DFT results

Q: What does HSE06 give for Zn on Al's site in alpha-Al2O3 [R-3c] (charge +1, spin 1, about C3 symmetry, nucleus: Al with 6 O at 1.84 to 1.99 Å, 1.99 Å from the atom with the most spin) (remark: the isotropic part lacks core polarization)?
A: The isotropic hyperfine parameter a for ²⁷Al is -7.98 MHz and the ²⁷Al dipolar hyperfine coupling b (A_∥ = a_iso + 2b) is 0.18 MHz.

Task: estimate the PBEsol on HSE06 geometries result for a nitrogen-on-aluminum antisite defect in AlN (aluminum nitride) (charge -1, spin 1/2, about Cs symmetry, nucleus: Al with 4 N at 1.86 to 1.90 Å, 5.4 Å from the atom with the most spin, mean of 2 alike) (remark: the isotropic part lacks core polarization).
Answer: isotropic hyperfine parameter a for ²⁷Al 2.91 MHz and ²⁷Al dipolar hyperfine coupling b (A_∥ = a_iso + 2b) 0.24 MHz